Computed values

Fr2NbAt6 (space group I4/mmm)
functional: r²SCAN+rVV10
calculated direct band gap: 0.23 eV
calculated Eg^SOC: 0.07 eV

Gd2Ge2O7 (space group P41212)
functional: r2SCAN
shear modulus of elasticity: 54.1 GPa
modulus of elasticity: 144 GPa
Poisson's ratio: 0.33
crystal density: 6.38 g/cc
bulk modulus (K): 142 GPa
elastic anisotropy (universal index): 0.78
measured: Gd2Ge2O7 (phase not stated): density 6.7 g/cm³

Sc2AgAu (space group P4/mmm)
functional: r2SCAN
calculated VBM–CBM gap: 0.00 eV

Zr2NiSn (space group P21/m)
functional: r2SCAN
average QTAIM atomic volume of Zr: 16.1 Å3
average QTAIM atomic volume of Ni: 20.2 Å3
average QTAIM atomic volume of Sn: 27.8 Å3